intermetallic PdCoIn2 (No. 225) / MACE-MPA-0 (machine-learned potential) / bulk modulus 128 GPa
Ga4BP4Sb (R3m) / PET-OMAD-S (machine-learned potential) / bulk modulus 79 GPa
Br2Cs2H4K3Na (No. 38) / DFT-PBEsol / bulk modulus 12 GPa
intermetallic CaYPt4Zn2 (No. 187) / PET-OMat-S (machine-learned potential) / bulk modulus 82 GPa
S3Se3SnTi2 (No. 156) / rVV10 / bulk modulus 38 GPa
cobalt aluminum indium germanide (Co4Al2InGe) (No. 47) / PET-OMat-S (machine-learned potential) / bulk modulus 155 GPa
intermetallic AgAuCuZn (No. 47) / SevenNet-l3i5 (machine-learned potential) / bulk modulus 115 GPa
Li2AlRhO4 (P2/m) / SevenNet-0 (machine-learned potential) / bulk modulus 120 GPa
Pb6S3SnTe4 (No. 8) / PET-MAD-S 1.6 (machine-learned potential) / bulk modulus 25 GPa
As2BiSc6Se3 (No. 12) / PET-OMat-S (machine-learned potential) / bulk modulus 76 GPa
AlY2Sc (P4/mmm) / DFT-PBEsol / bulk modulus 55 GPa
titanium palladium silicide (TiPdSi) (No. 216) / DFT-r2SCAN / bulk modulus 158 GPa
strontium zirconium oxide (Sr6ZrO8) (No. 225) / rigid-ion Morse (force field) / bulk modulus 71 GPa
intermetallic Ru2AgGa4 (No. 139) / DFT-PBEsol / bulk modulus 151 GPa
Hg2I2P (No. 2) / HSE06+D3(BJ) / bulk modulus 19 GPa
Ga5SbAs4 (I-4m2) / GFN1-xTB (tight binding) / bulk modulus 56 GPa
copper mercury gallium selenide (CuHg2GaSe4) (No. 121) / PET-OMat-S (machine-learned potential) / bulk modulus 50 GPa
WRu5Si4 (P4/mmm) / DFT-PBEsol / bulk modulus 290 GPa
barium strontium sulfide (Ba2SrS3) (No. 164) / MACE-MPA-0 (machine-learned potential) / bulk modulus 44 GPa
intermetallic MgCuAl (No. 63) / DFT-PBEsol / bulk modulus 78 GPa
thallium selenide (Tl2Se5) (No. 87) / DFT-r2SCAN / bulk modulus 20 GPa
magnesium zinc germanide (MgZnGe) (No. 216) / DFT-PBEsol / bulk modulus 62 GPa
intermetallic TiRhCu4 (No. 216) / DFT-PBEsol / bulk modulus 189 GPa
Ti2W3C5 (Amm2) / DFT-PBEsol / bulk modulus 316 GPa
yttrium hafnium platinum silicide (YHfPt4Si2) (No. 187) / PET-OMat-S (machine-learned potential) / bulk modulus 160 GPa
HgGa4As4S (R3m) / DFT-PBEsol / bulk modulus 67 GPa
Mg4SSe2Te (No. 25) / WC / bulk modulus 46 GPa
C15 TaV2 (No. 227) / PET-OMAD-S (machine-learned potential) / bulk modulus 179 GPa [measured: bulk modulus 200 GPa (C15, at low temperatures)]
BrCa2Sb (No. 123) / DFT-PBEsol / bulk modulus 36 GPa
NaO4PPt (No. 140) / MACE-MPA-0+D3(BJ) (machine-learned potential) / bulk modulus 43 GPa
yttrium rhenium gallium carbide (YRe2Ga2C) (No. 123) / DFT-PBEsol / bulk modulus 192 GPa
AlGa2InP3Sb (No. 6) / PET-OMAD-S (machine-learned potential) / bulk modulus 67 GPa